First-principles data

rev-vdW-DF2//r²SCAN+rVV10 predicts that the etch step (*O)2SiF2 + HF(g) + H2O(g) → (*O)SiF3 + *OH + H2O(g) (HF breaking the Si-O back bond, with H2O as the proton's relay; once the site has reacted with 2 HF) on bare α-quartz SiO2(0001), closed by siloxane bridges (1.44 nm² cell) (remark: not checked against measurements; a better way to the gas may need less) has a desorption energy E_des of the volatile product of 0.59 eV.